2H-aluminum nitride, Zr atom occupying an Al lattice site (ZrAl), charge -1, spin 1, about C3v symmetry, nucleus: N with 3 Al at 1.85 Å and 1 Zr at 2.34 Å, 2.34 Å from the atom with the most spin by PBEsol on HSE06 geometries -> ¹⁴N isotropic hyperfine coupling constant -2.01 MHz, ¹⁴N anisotropic hyperfine constant b (A∥ = a + 2b) -0.48 MHz, C_Q(¹⁴N) 0.02 MHz, integrated spin magnetization in the atom's Voronoi volume 0.068 electrons
hexagonal gallium nitride, Pt interstitial (Pt_i), charge +1, spin 1/2, about C1 symmetry, nucleus: N with 3 Ga at 1.90 to 2.10 Å and 1 Pt at 1.95 Å, 1.95 Å from the atom with the most spin by r2SCAN on HSE06 geometries (remark: in a test radical the isotropic part was over 25% off the all-electron value) -> ¹⁴N isotropic hyperfine coupling constant 21.6 MHz, ¹⁴N anisotropic hyperfine constant b (A∥ = a + 2b) 15.8 MHz
hexagonal boron nitride, N–vacancy complex (NB–VB), at the measured lattice, charge 0, spin 1/2, about Cs symmetry, nucleus: N with 2 B at 1.38 to 1.40 Å, 2.47 Å from the atom with the most spin by DD-PBE0 on HSE06 geometries -> ¹⁴N isotropic hyperfine coupling constant 102 MHz, ¹⁴N anisotropic hyperfine constant b (A∥ = a + 2b) 18.9 MHz, C_Q(¹⁴N) 0.76 MHz, integrated spin magnetization in the atom's Voronoi volume 0.386 electrons